At the r2SCAN+rVV10 level, InMe3 adsorbed on Si(111), with one F on each top Si atom (coverage 0.87 per nm², intact) (remark: an idealized termination) shows a shortest bond length between an In atom of the adsorbate and an F atom of the surface of 2.69 angstrom.